First-principles data

Calculations on Al3As2Sb (space group Imm2, No. 44) (+0.8% uniaxial strain parallel to [100]) with DFT-LDA yield a lowest zone-center optical phonon frequency (negative if imaginary) of 76.29 cm⁻¹.

Calculations on marcasite ruthenium diphosphide (uniaxial [100] strain of +3%, laterally clamped) with DFT (PBEsol) yield a lowest zone-center optical phonon frequency (negative if imaginary) of 184.9 cm⁻¹.

Calculations on SnS2O6 (space group Pa-3, No. 205) with MACE-MPA-0 (machine-learned potential) yield a lowest zone-center optical phonon frequency (negative if imaginary) of 50.37 cm⁻¹.

With MACE-MPA-0 (machine-learned potential), we obtain for a sheet of CrOI (remark: not the ground state) a lowest zone-center optical phonon frequency (negative if imaginary) of 40.53 cm⁻¹.

Calculations on Ga (space group Cmce) (-2.4% uniaxial strain along [010], other dimensions held) with MACE-MPA-0 (machine-learned potential) yield a lowest zone-center optical phonon frequency (negative if imaginary) of 65.46 cm⁻¹.

With PET-MAD-S 1.6 (machine-learned potential), we obtain for TaTiIr4 (space group F-43m, No. 216) a lowest zone-center optical phonon frequency (negative if imaginary) of -125.9 cm⁻¹.

Calculations on wurtzite indium antimonide (+0.75% uniaxial strain parallel to [1-100]) with PET-OMAD-S (machine-learned potential) yield a lowest zone-center optical phonon frequency (negative if imaginary) of 33.07 cm⁻¹.

With SevenNet-0 (machine-learned potential), we obtain for PbBi2RuO6 (space group Pmm2, No. 25) (remark: doubtful: it relaxed to a cell whose proportions differ from the given one's by over 8%) a lowest zone-center optical phonon frequency (negative if imaginary) of -209.0 cm⁻¹.

Calculations on SnC7 (space group R3, No. 146) with GFN1-xTB (tight binding) yield a lowest zone-center optical phonon frequency (negative if imaginary) of 145.0 cm⁻¹.

Calculations on Co2HfWO8 (space group Amm2) with PET-OMat-S (machine-learned potential) (remark: not the ground state) yield a lowest zone-center optical phonon frequency (negative if imaginary) of 69.71 cm⁻¹.

With DFT (PBEsol), we obtain for Cu2CoGa (space group Fm-3m, No. 225) a lowest zone-center optical phonon frequency (negative if imaginary) of 176.5 cm⁻¹.

With DFT-LDA, we obtain for scandium aluminate (ScAlO3) (space group R-3, No. 148) a lowest zone-center optical phonon frequency (negative if imaginary) of 240.7 cm⁻¹, a mean electronic dielectric constant ε_∞ of 4.168, a zero-frequency electronic refractive index (directional average) of 2.041 and an optical birefringence (extraordinary minus ordinary) of -0.062.

Calculations on InTiCN (space group R3m, No. 160) with PET-MAD-S 1.6 (machine-learned potential) yield a lowest zone-center optical phonon frequency (negative if imaginary) of -82.21 cm⁻¹.

With MACE-MPA-0 (machine-learned potential), we obtain for MnFeB2 (space group Pmc21) a lowest zone-center optical phonon frequency (negative if imaginary) of 155.8 cm⁻¹.

With SevenNet-0 (machine-learned potential), we obtain for Ga3PSb2 (space group I-4m2) (on the lattice of In3PSb2) a lowest zone-center optical phonon frequency (negative if imaginary) of 52.50 cm⁻¹.

Calculations on TaTiSi2 (space group Cmmm, No. 65) with RPBE yield a lowest zone-center optical phonon frequency (negative if imaginary) of -38.54 cm⁻¹.